DFT results

Formula	Symmetry	Case	Theory	Result
Sn$_{7}$Ge	P$\bar{4}$3m, #215	-	r2SCAN	mean atomic volume 33.7 Å³/atom
NiAuSn$_{8}$	C222, #21	under biaxial strain of +1% in the (001) plane	LDA	DOS within ~0.2 eV of E$_{F}$ 0.400 states/eV per atom; average in-plane stress (tensile positive) 1.338 GPa